Simulation summary

1. beryllium zinc sulfide BeZn3S4 in P-4m2: DFT (PBEsol) formation energy from the elements -0.88 eV per atom
2. lanthanum manganese niobium oxide LaMnNbO6 in P312: PBEsol+DMFT max. long-lived d moment (PM state) 2.945 Bohr magnetons, largest equal-time local magnetic moment of any d shell 3.147 Bohr magnetons
3. ordered Cd0.25Zn0.75S in P-4m2, on the lattice of CdZn3Se4: r2SCAN meta-GGA average nearest-neighbor distance 2.483 Å, avg. NN distance at the S site (4 neighbors) 2.505 Å
4. HfSi5C6 in R3, -1.5% biaxial strain in the (0001) plane: DFT (PBEsol) (remark: without LO-TO splitting) highest Γ-point phonon frequency 897 1/cm
5. nickel copper nitride NiCuN in P4/nmm, at 12 GPa: r2SCAN meta-GGA lattice parameter a 2.725 Å, c-axis length 7.290 Å, theoretical density 8.361 g/cc, average nearest-neighbor distance 1.936 Å, avg. NN distance at the Ni site (5 neighbors) 1.952 Å
6. CaAg5Mg in I-4m2: PET-OMAD-S (machine-learned potential) cell volume per atom 19.1 Å³/atom
7. Cu3Ti in Fm-3m: revTPSS theoretical band-gap energy 0.00 eV
8. ordered Na0.25K0.75Br in Cmmm: DFT-LDA CBM effective mass 0.34 m0
9. Mg2HfZn3 intermetallic in P4/mmm: DFT (PBEsol) D(E) averaged from about 0.2 eV below to about 0.2 eV above E_F 0.370 states/eV per atom, Hill shear modulus 43.39 GPa, Hill Young's modulus E_H 108.7 GPa, elastic constant C11 105.2 GPa, elastic constant C12 64.37 GPa, elastic constant C13 55.14 GPa
10. zirconium niobium vanadium nitride ZrNbVN3 in P6322: PBEsol+SOC net spin moment 0.08 Bohr magnetons per atom
11. ordered In0.5Ga0.5Se in P3m1: HSE06+D3 cell volume per atom 27.4 Å³/atom
12. Zr6NiGa2 intermetallic in P-62m: optB88-vdW D(E) averaged from about 0.2 eV below to about 0.2 eV above E_F 1.148 states/eV per atom
13. Ga5AlP2Sb4 in P3m1: r2SCAN meta-GGA cell volume per atom 26.0 Å³/atom
14. YAg2Al3 intermetallic in P6/mmm: MACE-MPA-0 (machine-learned potential) elastic constant C44 51.32 GPa, Poisson's ratio (Voigt–Reuss–Hill average) 0.272, isotropic aggregate V_P 5.430 km s⁻¹, transverse wave speed c_T in a polycrystalline solid 3.037 km s⁻¹, elastic Debye temperature θ_D 377.9 K
15. ordered In1.5Al0.5O3 in P-6m2, +1.6% uniaxial strain along [11-20], other dimensions held: MACE-MPA-0 (machine-learned potential) ΔE vs. the undeformed cell 2.401 meV/atom, uniaxial stress (tension positive) 3.724 GPa
16. B3N2P in I-4m2: PET-OMat-S (machine-learned potential) Hill shear modulus 206.6 GPa, Hill Young's modulus E_H 487.9 GPa, elastic constant C11 509.2 GPa, elastic constant C12 68.99 GPa, elastic constant C13 155.1 GPa, elastic constant C33 529.7 GPa